DFT results

[r2SCAN, for the best-conducting or the mean polarisation] BaSnGe₃ (#107): ħω_p of the lowest plasmon (most conductive polarisation or polarisation average) = 12.14 eV
[r2SCAN, for the best-conducting or the mean polarisation] AgTe₃ (#229): ħω_p of the lowest plasmon (most conductive polarisation or polarisation average) = 2.89 eV
[r2SCAN, for the best-conducting or the mean polarisation] Nb₂Te (#129) (remark: above a zero of ε1 at 0.55 eV that is too damped to count): ħω_p of the lowest plasmon (most conductive polarisation or polarisation average) = 20.08 eV
[r2SCAN+rVV10, for the best-conducting or the mean polarisation] Sc₂Ni₂Sn (#127) (remark: above a zero of ε1 at 2.24 eV that is too damped to count): ħω_p of the lowest plasmon (most conductive polarisation or polarisation average) = 14.83 eV
[r2SCAN, for the best-conducting or the mean polarisation] CaPd2P2 (I4/mmm): ħω_p of the lowest plasmon (most conductive polarisation or polarisation average) = 15.34 eV
[r2SCAN+rVV10, for the best-conducting or the mean polarisation] AcGaO (#141): ħω_p of the lowest plasmon (most conductive polarisation or polarisation average) = 1.59 eV
[r2SCAN+rVV10, for the best-conducting or the mean polarisation] NbSeS (#186): ħω_p of the lowest plasmon (most conductive polarisation or polarisation average) = 0.50 eV
[r2SCAN+rVV10, for the best-conducting or the mean polarisation] BiTe₂ (#129): ħω_p of the lowest plasmon (most conductive polarisation or polarisation average) = 6.14 eV